Calculated properties

We ran r2SCAN+rVV10 on Zr2RhIrBi2 (I-42d) and found that its net spin moment is 0.0 μ_B/atom.
We ran r²SCAN on AlBa4Si3 (Cm) and found that its volume is 33 Å³ per atom.
We ran r2SCAN+rVV10 on GaAgCl5 (C2) and found that its net spin moment is 0.0 μ_B/atom.
When OsMgYH6 (F-43m) is calculated with r²SCAN, the highest Γ-point phonon frequency without LO–TO splitting is 1844 cm⁻¹, the lowest optical phonon frequency is 131 cm⁻¹ and the frequency of H vibrating in phase with its periodic images is 1066 cm⁻¹.
When ReCuO3F2 (P2_1/m) is calculated with r²SCAN, the density is 6.14 g/cm³, the decomposition energy (negative if stable) is 35 meV per atom and the E_coh is 4.86 eV atom⁻¹.
When Cu3NiY4Si4 (P-6m2) is calculated with GGA-PBEsol, the ΔE_f is -0.8 eV atom⁻¹.
When TiThO4 (I4_1/amd) is calculated with r²SCAN, the highest Γ-point phonon frequency without LO–TO splitting is 833 cm⁻¹, the Raman shift of the strongest line from 120 to 400 cm⁻¹ is 356 cm⁻¹, the absolute Raman efficiency of the dominant line in the 120–400 cm⁻¹ window is 253.3 10⁻⁹ per cm and steradian, the differential Raman cross-section per unit volume summed over all non-LO lines between 120 and 400 cm⁻¹ is 456.6 10⁻⁹ per cm and steradian and the area of the most intense Raman band in the 120–400 cm⁻¹ range as a percentage of the full-spectrum area is 29 %.
When TaLiN2 (I4_1/amd) is calculated with r2SCAN+rVV10 (remark: without LO-TO splitting), the top zone-centre optical mode is 632 cm⁻¹.
We ran r²SCAN on Ir2ScY (Fm-3m) and found that its volume is 18 Å³ per atom.
When ZnRh2Co (Fm-3m) is calculated with phonons alone in PBEsol, with the spins held in order, at 300 K, the electron-phonon resistivity ρ_e-ph at room temperature is 7.61 uOhm cm and the electronic mean free path ℓ (300 K, phonon scattering only) is 32.0 nm.
When RbCd6 (P-31m) is calculated with r2SCAN+rVV10, the ΔE_f is 0.0 eV atom⁻¹.
When Na8(HPO4)(PO4)2 (Pmn21) is calculated with r2SCAN, of the electrons alone, at long wavelengths, the refractive index is 1.463 and the optical birefringence is 0.013.